Calculated properties

[r²SCAN+rVV10] wz-CoO(0001) with 5.7 bridging OH nm⁻², as a model of the native oxide on cobalt, reaction C3H9Si* + H2O → C3H10OSi + H* at a full inhibitor layer of (dimethylamino)trimethylsilane (bound by SiMe3(NMe2) + H* → SiC3H9* + C2H7N; 2.8 per nm²), 1.40 nm² cell (remark: the saddle covers only part of the step): dTS(Si–O) of the bond formed in the reaction = 2.29 Å, dTS(H–O) of the bond formed in the reaction = 1.00 Å, dTS(O–H) of the bond cleaved in the reaction = 1.65 Å, dTS(Si–O) of the bond cleaved in the reaction = 1.73 Å, lower limit of the transition-state imaginary frequency = 168 1/cm